Simulation summary

Within r²SCAN+rVV10, a C atom (bonded to 2 H, C and Ga; one of 2 alike) of intact adsorbed GaEt3 on bare AlN(10-10) (coverage 1.08 per nm²) (remark: at best metastable, as a reacted form is lower) is found to have a shortest bond length C-H of 1.09 Å, a longest bond length C-H of 1.10 Å, a bond length C-C of 1.53 Å, a bond length C-Ga of 1.99 Å and a height above the adsorbate-free surface's top heavy atom of 2.8 Å.